Calculated properties

## Ta2AgPd3Cu2 (I4/mmm)
N12 results
remark: doubtful
ΔH_mix relative to TaAg2Cu (P4/mmm) and TaPd2Cu (P4/mmm): 2.573 meV per atom